Calculated properties

YScNb2Ge2 (P4mm) / vdW-DF-cx / density of states N(E) averaged over approximately E_F ± 0.4 eV 0.805 states/eV per atom
hexagonal Ca2PdAl3 (P63/mmc) / HSE06 / density of states N(E) averaged over approximately E_F ± 0.4 eV 0.318 states/eV per atom
tavorite-type LiFeSO4F, S-site vanadium, 1 in every 4 substituted / PBEsol (remark: doubtful) / net magnetic moment of the simulation cell (spin only) 0.023 Bohr magnetons / maximum local spin moment 3.546 Bohr magnetons
Ti2ZnN (P63/mmc), W substituting for Ti, 1 in 16 / PBEsol / density of states N(E) averaged over approximately E_F ± 0.4 eV 0.531 states/eV per atom
tetragonal SrNi2P2 (I4/mmm) / MACE-MPA-0 (machine-learned potential) / lowest ω_opt(Γ) (< 0 if imaginary) 84.02 cm-1
orthorhombic Cd2Hg2SeTe3 (Pmm2), neutral Te vacancy defect (site 2 of 2), 32 atoms/cell / HSE06 / average outward displacement of the defect's nearest neighbors -0.095 Å / maximum host-atom displacement 0.996 Å
orthorhombic NbWB (001) surface (Cmcm), 4.7 Å thin film / PBEsol / surface energy 3.93 J m⁻²
Nb3Al5 (P4/mmm), Pb substituting for Al (next to 6 Al and 6 Nb), 1 in 20 / r2SCAN-L (remark: doubtful: it includes the strain energy of another functional's geometry) / substitution energy 2.34 eV
hexagonal Sc10Ge3Te3 (P-62m), neutral Sc on the Te site, 32 atoms/cell / r2SCAN / maximum host-atom displacement 0.235 Å
rhombohedral BaPt3 (11-20) surface (R-3m), 4.5 Å thin film / r2SCAN / work function Φ 4.43 eV
orthorhombic BaCaSn (001) surface (Pnma), 14.3 Å thin film / PBEsol+D3(BJ) / theoretical energy band gap 0.54 eV
tetragonal MnFeHfSi2 (I-4m2) / PBEsol / transverse sound velocity v_t of the polycrystalline aggregate 3.182 km s⁻¹ / Debye temperature derived from elastic moduli 443.9 K
tetragonal Ta3VW2 (110) surface (P4/mmm), 4.5 Å thin film / r2SCAN / surface energy 2.88 J m⁻²
rhombohedral Co3Ga2Al2 (0001) surface (R-3m), 19.2 Å thin film / LDA / density of states N(E) averaged over approximately E_F ± 0.2 eV 0.739 states/eV per atom
monoclinic RuAsSe (100) surface (P21/c), 11.2 Å thin film / PBEsol / theoretical minimum vertical band gap 0.454 eV
rhombohedral AuGaS2 (11-20) surface (R-3m), 3.6 Å thin film / optPBE-vdW / ionization potential (IP) 6.35 eV
monoclinic Ti3Si5C8 (Pm) / r2SCAN / theoretical widest gap in the density of states around E_F 1.369 eV / theoretical E_LUMO − E_HOMO 1.369 eV
tetragonal Hg2ZnSTe2 (100) surface (I-4m2), 4.3 Å thin film / HSE06 (remark: doubtful: it includes the strain energy of another functional's geometry) / surface energy 0.13 J m⁻²
tetragonal LaCu2GeSi (I4mm), Si-site Sb, 1 in every 5 substituted / N12 / density of states N(E) averaged over approximately E_F ± 0.4 eV 0.277 states/eV per atom
rhombohedral Ta3TiC4 (R-3m) / PBEsol / E_f -0.77 eV atom⁻¹
trigonal Mg3NbCo8 (P3m1), neutral Co vacancy defect (site 4 of 4), pure-element reservoirs, 36-atom supercell / PBEsol / E_form 1.75 eV
monoclinic SnSe (P21/m), nanosheet, layer count 2 / rVV10 (remark: doubtful: the cells may differ in a second way, such as a distortion that only some of them made, so their differences needn't come from the stated change) / average electron effective mass 0.15 mₑ
rhombohedral La2OSeF2 (R-3m), Se-site I, 1 in every 6 substituted / r2SCAN / lattice parameter along the a axis 4.162 Å / unit-cell parameter c 45.32 Å / average of the 13 shortest interatomic distances from the doping site 3.407 Å / relative change in mean atomic volume 1.955 %
Ca2PtAu (Amm2), neutral Ca-on-Au antisite, 24-atom cell, from the pure elements / r2SCAN / E_form 2.64 eV